When the neutral Nb vacancy (V(Nb)) (site 1 of 3) in SrNb₇O₉ (space group P4/mmm, no. 123) (relative to the pure elements, supercell of 34 atoms) is calculated with r2SCAN meta-GGA, the defect formation enthalpy ΔHf is 1.54 eV. We ran DFT-LDA on a neutral N self-interstitial (Nᵢ) in CaGa₂SiN₄ (space group I4̄2m, no. 121) (relative to the pure elements, supercell of 32 atoms) (remark: doubtful: it includes the strain energy of another functional's geometry) and found that its defect formation enthalpy ΔHf is 2.97 eV. We ran r2SCAN meta-GGA on the neutral Rh vacancy (V(Rh)) in CaMg₈Rh₄ (space group C2/m, no. 12) (relative to the pure elements, supercell of 26 atoms) and found that its defect formation enthalpy ΔHf is 2.01 eV. We ran MACE-MPA-0 (machine-learned potential) on a neutral Ti vacancy (site 3 of 3) in TiCu2Al (space group P4mm) (48-atom cell, from the pure elements) and found that its defect formation enthalpy ΔHf is 2.40 eV. We ran PET-OMAD-S (machine-learned potential) on the neutral W vacancy (V(W)) (site 1 of 2) in TaW₄N₅ (space group P6̄m2, no. 187) (relative to the pure elements, supercell of 40 atoms) and found that its defect formation enthalpy ΔHf is -1.66 eV. We ran DFT-LDA on a neutral B interstitial defect (Bᵢ) in ZrIrGa₂ (space group Cmcm, no. 63) (relative to the pure elements, supercell of 32 atoms) (remark: doubtful: it includes the strain energy of another functional's geometry) and found that its defect formation enthalpy ΔHf is 1.07 eV. When a neutral Ba vacancy in Na3Ba3PBi2 (space group P31m) (27-atom cell, from the pure elements) is calculated with PET-OMat-S (machine-learned potential), the defect formation enthalpy ΔHf is 2.86 eV. We ran PET-OMat-S (machine-learned potential) on the neutral S vacancy (V(S)) in Sc₃Sb₂S (space group P3̄m1, no. 164) (relative to the pure elements, supercell of 24 atoms) and found that its defect formation enthalpy ΔHf is 4.22 eV.